Calculated properties

r2SCAN run on Sc4Pt7Ga6(100) in #229 finished: surface energy γ = 1.79 J/m²